With optB88-vdW, we obtain for Mg2LaNi9 (No. 166) (+1% biaxial strain in the (0001) plane) a density of states within about 0.4 eV of the Fermi level of 1.008 states/eV per atom, a spin polarisation near the Fermi level of -18.24 % and a largest spin moment on one atom of 0.231 μB.

With DFT (PBEsol), we obtain for HfV4C3 (No. 194) (+2% uniaxial strain along [0001]) a density of states within about 0.4 eV of the Fermi level of 0.683 states/eV per atom, an energy relative to the unstrained cell of 4.337 meV/atom and a uniaxial stress, positive in tension of 6.277 GPa.

With GFN1-xTB (tight binding), we obtain for Mo3ReS5Se3 (No. 6) (-0.75% biaxial strain in the (001) plane) (remark: doubtful: it relaxed to a cell whose proportions differ from the given one's by over 8%) a density of states within about 0.4 eV of the Fermi level of 0.292 states/eV per atom, an energy relative to the unstrained cell of 0.975 meV/atom and a mean in-plane stress, positive in tension of -1.006 GPa.

Calculations on VW2MoS8 (No. 187) with PBE+D3(BJ) yield a density of states within about 0.4 eV of the Fermi level of 0.153 states/eV per atom, a spin polarisation near the Fermi level of -23.30 % and a largest spin moment on one atom of 0.718 μB.

With DFT (PBE), we obtain for Co2Ni3Si10 (No. 71) (+2.25% shear strain between [100] and [001]) a density of states within about 0.4 eV of the Fermi level of 0.186 states/eV per atom, an energy relative to the unstrained cell of 0.958 meV/atom and a shear stress of 1.056 GPa.

Calculations on spinel Cr3O4 (No. 227) (at 8 GPa) with DFT (PBE) yield a density of states within about 0.4 eV of the Fermi level of 0.350 states/eV per atom, a spin polarisation near the Fermi level of -95.73 % and a largest spin moment on one atom of 3.159 μB.

Calculations on MoReS3Se (No. 156) (+1.2% biaxial strain in the (0001) plane) with DFT (PBE) yield a density of states within about 0.4 eV of the Fermi level of 0.474 states/eV per atom, a spin polarisation near the Fermi level of 12.27 % and a largest spin moment on one atom of 0.499 μB.

Calculations on TiMo2SnSe8 (No. 12) with DFT (PBEsol) yield a density of states within about 0.4 eV of the Fermi level of 0.493 states/eV per atom.

With DFT-LDA, we obtain for La3Ni4Si4 (No. 71) (+1% biaxial strain in the (001) plane) a density of states within about 0.4 eV of the Fermi level of 0.796 states/eV per atom.

Calculations on WHf3O8 (No. 12) with SCAN yield a density of states within about 0.4 eV of the Fermi level of 0.495 states/eV per atom.

Calculations on ZnMnSeTe (R-3m) (spins ferromagnetic) with DFT (r2SCAN) yield a density of states within about 0.4 eV of the Fermi level of 0.339 states/eV per atom, a spin polarisation near the Fermi level of -9.37 % and a largest spin moment on one atom of 4.267 μB.

With DFT (r2SCAN), we obtain for skutterudite LaRu4P12 (-1% uniaxial strain along [001]) a density of states within about 0.4 eV of the Fermi level of 0.202 states/eV per atom, an energy relative to the unstrained cell of 1.264 meV/atom and a uniaxial stress, positive in tension of -2.652 GPa.

With PBE+D3(BJ), we obtain for ScB5P6 (No. 38) (on the lattice of AlB5P6) a density of states within about 0.4 eV of the Fermi level of 0.172 states/eV per atom.

With DFT (PBE), we obtain for IrNi (R-3m) a density of states within about 0.4 eV of the Fermi level of 1.460 states/eV per atom.

With LDA (VWN), we obtain for Au3NiSn4 (No. 51) a density of states within about 0.4 eV of the Fermi level of 0.384 states/eV per atom.

Calculations on Mg6CoNi2 (No. 3) (+1% biaxial strain in the (001) plane) with DFT (PBE) yield a density of states within about 0.4 eV of the Fermi level of 0.650 states/eV per atom, a spin polarisation near the Fermi level of -27.46 % and a largest spin moment on one atom of 0.992 μB.